| Formula | Symmetry | Method | Formation energy from the elements [eV atom⁻¹] |
|---|---|---|---|
| MgSO4·5H2O | P-1 | r2SCAN+rVV10 | -1.40 |
| C10H14N4S2 | P2_1/c | r2SCAN+rVV10 | -0.07 |
| BiCu2Se3 | C2/m | r2SCAN+rVV10 | -0.19 |
| Fe2Co3 | R-3m | r2SCAN | -0.15 |
| TlAgRe2O8 | C2/m | r2SCAN+rVV10 | -1.50 |
| Mg3Pt2Au | P4/mmm | r2SCAN | -0.80 |
| BaPbI | R-3m | r2SCAN+rVV10 | -1.29 |
| Y3Pd5Ga6 | Pmmn | r2SCAN | -0.85 |